Computed values

We ran DFT (PBE) on LiSc$_2$Ga$_2$ in P4/mbm, #127 (+2.4% biaxial (100) strain at constant perpendicular cell length) (remark: doubtful: the k-mesh, or the interpolation on it, may be too coarse) and found that its density of states within about 0.2 eV of the Fermi level is 0.783 states/eV per atom.